Simulation summary

Ti2Co4GaAl in P4/mmm, Sn substituting for Al, 1 in 4
functional: r²SCAN+rVV10
DOS near E$_F$ (about ±0.4 eV): 0.351 states/eV per atom
spin polarization near E$_F$: 71.37 %
net spin magnetization integrated over the cell: 9.019 μ_B
largest local magnetic moment (spin contribution): 0.976 μ_B

Tl$_2$VF$_6$ in Fm$\bar{3}$m, No. 225, neutral F interstitial (F$_{\mathrm{i}}$), 36-atom host supercell
functional: DFT-PBEsol
DOS near E$_F$ (about ±0.4 eV): 0.530 states/eV per atom
spin polarization near E$_F$: 84.95 %
net spin magnetization integrated over the cell: 3 μ_B
largest local magnetic moment (spin contribution): 0.650 μ_B

Zr2NiAsP in P63/mmc, neutral Ni-on-As antisite, 30-atom cell
functional: DFT-PBEsol
DOS near E$_F$ (about ±0.4 eV): 0.423 states/eV per atom

BaPd5 in P6/mmm
functional: r²SCAN+D3(BJ)+SOC
DOS near E$_F$ (about ±0.4 eV): 0.835 states/eV per atom

Pd$_2$AgSn$_4$ in R$\bar{3}$m, No. 166, As substituting for Sn (As$_{\mathrm{Sn}}$) (10-fold site), on 1 of 16 sublattice sites
functional: optPBE-vdW
DOS near E$_F$ (about ±0.4 eV): 0.397 states/eV per atom

Zn$_4$Al$_3$ in P6$_3$/m, No. 176, neutral Al on the Zn site (Al$_{\mathrm{Zn}}$) (next to 3 Al and 9 Zn), 28-atom host supercell
functional: MS2
DOS near E$_F$ (about ±0.4 eV): 0.357 states/eV per atom

Ga2AlN2As in Pm, neutral N vacancy (site 2 of 4), 24-atom cell
functional: DFT-r2SCAN
DOS near E$_F$ (about ±0.4 eV): 0.107 states/eV per atom

VSnS2Se2 in Cm
functional: r²SCAN+D3(BJ)
DOS near E$_F$ (about ±0.4 eV): 0.418 states/eV per atom
spin polarization near E$_F$: 64.00 %
largest local magnetic moment (spin contribution): 1.272 μ_B

C16 Al$_2$Cu
functional: HISS
DOS near E$_F$ (about ±0.4 eV): 0.276 states/eV per atom

Fe$_2$CoPd$_3$Ni$_2$ in R3m, No. 160, Li substituting for Ni (Li$_{\mathrm{Ni}}$) (next to 3 Fe, 6 Ni and 3 Pd), 12.5% Li-doped
functional: DFT-PBEsol
DOS near E$_F$ (about ±0.4 eV): 1.041 states/eV per atom
spin polarization near E$_F$: -52.58 %
net spin magnetization integrated over the cell: 37.08 μ_B
largest local magnetic moment (spin contribution): 2.833 μ_B

Pt$_3$In$_4$ in R$\bar{3}$m, No. 166
functional: r²SCAN+SOC
DOS near E$_F$ (about ±0.4 eV): 0.403 states/eV per atom

Ti$_3$Pt$_2$NiAl$_3$ in P$\bar{6}$2m, No. 189
functional: BLYP
DOS near E$_F$ (about ±0.4 eV): 0.775 states/eV per atom

La4Ni3Sb8 in P-4m2, Bi substituting for Sb (site 3 of 4), 6.25% Bi
functional: DFT-r2SCAN
remark: doubtful: the cells may differ in a second way, such as a distortion that only some of them made, so their differences needn't come from the stated change
DOS near E$_F$ (about ±0.4 eV): 0.567 states/eV per atom

gupeiite (triiron silicide), Ni substituting for Si (Ni$_{\mathrm{Si}}$), on 1 of 8 sublattice sites
functional: r²SCAN+rVV10
DOS near E$_F$ (about ±0.4 eV): 0.766 states/eV per atom
spin polarization near E$_F$: -46.91 %
net spin magnetization integrated over the cell: 55.38 μ_B
largest local magnetic moment (spin contribution): 2.638 μ_B

V$_6$Co$_5$Ir in Immm, No. 71
functional: DFT-PBEsol
DOS near E$_F$ (about ±0.4 eV): 1.217 states/eV per atom
spin polarization near E$_F$: 28.22 %
largest local magnetic moment (spin contribution): 1.334 μ_B

Hf$_2$TaSe$_6$ in R$\bar{3}$, No. 148
functional: SCAN+rVV10
DOS near E$_F$ (about ±0.4 eV): 0.372 states/eV per atom

NbW$_2$Ta in Immm, No. 71
functional: HISS
DOS near E$_F$ (about ±0.4 eV): 0.636 states/eV per atom

L12 Ni$_3$Fe in Pm$\bar{3}$m, No. 221, Pt substituting for Ni (Pt$_{\mathrm{Ni}}$), on 1 of 24 sublattice sites
functional: DFT-r2SCAN
DOS near E$_F$ (about ±0.4 eV): 0.613 states/eV per atom
spin polarization near E$_F$: -56.73 %
net spin magnetization integrated over the cell: 42.26 μ_B
largest local magnetic moment (spin contribution): 3.237 μ_B

MgLa3Al2 in P4/mmm, Ni substituting for Al, 1 in 8
functional: DFT-HSE06
DOS near E$_F$ (about ±0.4 eV): 0.580 states/eV per atom

Y$_3$SnTe$_2$ in C2/m, No. 12, Bi substituting for Y (Bi$_{\mathrm{Y}}$) (site 2 of 2), on 1 of 15 sublattice sites
functional: DFT-PBEsol
DOS near E$_F$ (about ±0.4 eV): 0.343 states/eV per atom

MoIrCo$_2$ in P4/mmm, No. 123, neutral Co on the Mo site (Co$_{\mathrm{Mo}}$), 32-atom host supercell
functional: DFT-r2SCAN
DOS near E$_F$ (about ±0.4 eV): 0.808 states/eV per atom
spin polarization near E$_F$: -15.94 %
net spin magnetization integrated over the cell: 15.63 μ_B
largest local magnetic moment (spin contribution): 2.202 μ_B

Sc$_4$Ir$_2$Au in R$\bar{3}$m, No. 166
functional: r²SCAN+SOC
DOS near E$_F$ (about ±0.4 eV): 0.490 states/eV per atom

Y$_5$Zn$_2$Bi in I4/mcm, No. 140
functional: DFT (LDA)
DOS near E$_F$ (about ±0.4 eV): 1.002 states/eV per atom

Zr$_6$RhSb$_2$ in P31m, No. 157
functional: DFT-HSE06
DOS near E$_F$ (about ±0.4 eV): 0.559 states/eV per atom

Hf$_3$NiC in Cmcm, No. 63
functional: DFT-HSE06
DOS near E$_F$ (about ±0.4 eV): 0.471 states/eV per atom

Hf4Ir3Cu in Pmm2
functional: r²SCAN+SOC
DOS near E$_F$ (about ±0.4 eV): 0.564 states/eV per atom

TaWGe in P31m, No. 157, Zr substituting for Ta (Zr$_{\mathrm{Ta}}$), on 1 of 9 sublattice sites
functional: DFT-HSE06
DOS near E$_F$ (about ±0.4 eV): 0.326 states/eV per atom

Sc4BiAs2 in P21/m
functional: optB88-vdW
DOS near E$_F$ (about ±0.4 eV): 0.663 states/eV per atom

SrSnS$_2$F in P4/nmm, No. 129, neutral S on the Sn site (S$_{\mathrm{Sn}}$), 40-atom host supercell
functional: SCAN+rVV10
DOS near E$_F$ (about ±0.4 eV): 0.213 states/eV per atom

Y$_4$AsP$_2$ in P2$_1$/m, No. 11
functional: r²SCAN+SOC
DOS near E$_F$ (about ±0.4 eV): 0.541 states/eV per atom

antiperovskite Sc$_3$InN, Be substituting for In (Be$_{\mathrm{In}}$), on 1 of 8 sublattice sites
functional: SG4
DOS near E$_F$ (about ±0.4 eV): 0.441 states/eV per atom

SrMgZn in P$\bar{6}$m2, No. 187
functional: DFT-HSE06
DOS near E$_F$ (about ±0.4 eV): 0.637 states/eV per atom